Task: estimate the rSCAN result for a free-standing 2D crystal of VNbS₂Se₂ (remark: doubtful: it includes the strain energy of another functional's geometry).
Answer: mixing enthalpy ΔH_mix with respect to VSSe and NbSSe in the same 2D structure -11.30 meV per atom